Computed values

| Compound | Symmetry | System | Theory | Result |
|---|---|---|---|---|
| FeB2 | Pnma | no spin | r2SCAN | formation energy 0.09 eV per atom |
| MnAsS | Pmn21 | - | PBE | volume 14.5 Å³ per atom |